Computed values

r2SCAN on HSE06 geometries run on ZrHfO₄ (No. 7), substitutional aluminum impurity at the zirconium site, polar orthorhombic phase, Hf and Zr in alternate (001) planes, charge 0, spin 1/2, about C1 symmetry, nucleus: Al with 6 O at 1.92 to 2.00 Å, part of the defect, 1.97 Å from the atom with the most spin (remark: a lower, rearranged state exists; the isotropic part lacks core polarization) finished: isotropic component of the aluminum-27 hyperfine interaction = -24.1 MHz, ²⁷Al anisotropic hyperfine constant b (A∥ = a + 2b) = 0.76 MHz
PBEsol on HSE06 geometries run on α-Al₂O₃ (No. 167), silicon–hydrogen defect pair (Si_Al–Hᵢ), charge +1, spin 1/2, about C1 symmetry, nucleus: Al with 6 O at 1.87 to 2.00 Å and 1 H at 1.91 Å, 1.91 Å from the atom with the most spin (remark: this charge is never the stable one; the isotropic part lacks core polarization) finished: isotropic component of the aluminum-27 hyperfine interaction = -14.3 MHz, ²⁷Al anisotropic hyperfine constant b (A∥ = a + 2b) = 3.74 MHz
DD-PBE0 on HSE06 geometries run on AlN, oxygen–vacancy defect pair (O_N–Vac_Al), charge 0, spin 1, about Cs symmetry, nucleus: Al with 4 N at 1.87 to 1.89 Å, 1.87 Å from the atom with the most spin, mean of 2 alike, the lower in isotropic coupling's size of 2 such (remark: the isotropic part lacks core polarization) finished: isotropic component of the aluminum-27 hyperfine interaction = -13.3 MHz, ²⁷Al anisotropic hyperfine constant b (A∥ = a + 2b) = 0.46 MHz
PBEsol on HSE06 geometries run on baddeleyite-type HfO₂, aluminum–fluorine defect pair (Al_Hf–Fᵢ), charge -1, spin 1/2, about C1 symmetry, nucleus: Al with 5 O at 1.83 to 2.13 Å, part of the defect, 3.58 Å from the atom with the most spin (remark: this charge is never the stable one; the isotropic part lacks core polarization) finished: isotropic component of the aluminum-27 hyperfine interaction = -0.23 MHz, ²⁷Al anisotropic hyperfine constant b (A∥ = a + 2b) = 0.29 MHz
r2SCAN on HSE06 geometries run on α-quartz SiO₂, aluminum–aluminum defect pair (Al_Si–Al_Si), charge -1, spin 1/2, about C1 symmetry, nucleus: Al with 4 O at 1.70 to 1.81 Å, part of the defect, 1.81 Å from the atom with the most spin (remark: the isotropic part lacks core polarization) finished: isotropic component of the aluminum-27 hyperfine interaction = -27.4 MHz, ²⁷Al anisotropic hyperfine constant b (A∥ = a + 2b) = 1.05 MHz
HSE06 run on cubic diamond (C), aluminum on a lattice site, charge +1, spin 1, about C3v symmetry, nucleus: Al with 4 C at 1.76 to 1.81 Å, part of the defect, 1.81 Å from the atom with the most spin (remark: probably depends on the cell's size; the isotropic part lacks core polarization) finished: isotropic component of the aluminum-27 hyperfine interaction = -43.1 MHz, ²⁷Al anisotropic hyperfine constant b (A∥ = a + 2b) = -11.7 MHz